[hybrid DFT (HSE06)] EuAgSeF (space group P4/nmm, #129), uniaxially strained by +3% along [110]: largest atomic spin magnetic moment = 6.878 Bohr magnetons, E(ε) − E(0) = 3.348 meV per atom, uniaxial stress (+ tensile, − compressive) = 1.714 GPa
[hybrid DFT (HSE06)] TiWS2Te2 (space group P-6m2, #187), uniaxially strained by +2% along [11-20]: largest atomic spin magnetic moment = 0.078 Bohr magnetons
[rVV10] Sc3VO4Cl4 (space group Fmm2, #42): largest atomic spin magnetic moment = 1.584 Bohr magnetons
[hybrid DFT (HSE06)] Pr2Zr2O5S2 (space group I4/mmm, #139): largest atomic spin magnetic moment = 1.942 Bohr magnetons
[HSE06+D3(BJ)] RuNO2F6 (space group Cmmm, #65), pressurized to 1.5 GPa: largest atomic spin magnetic moment = 1.877 Bohr magnetons
[DFT-PBEsol] YCrF6 (space group R-3, #148), (0001) plane strained biaxially by -4.5%: largest atomic spin magnetic moment = 2.493 Bohr magnetons, E(ε) − E(0) = 1.398 meV per atom, mean in-plane stress σ_∥ (positive = tensile) = -0.381 GPa
[optB88-vdW] BaSr2NiO4 (space group C2/c, #15), pressurized to 2.5 GPa: largest atomic spin magnetic moment = 1.250 Bohr magnetons
[DFT-PBEsol] MgVO3 (space group Cmcm, #63), (100) plane strained biaxially by +0.8%: largest atomic spin magnetic moment = 0.757 Bohr magnetons, E(ε) − E(0) = 1.440 meV per atom, mean in-plane stress σ_∥ (positive = tensile) = 2.058 GPa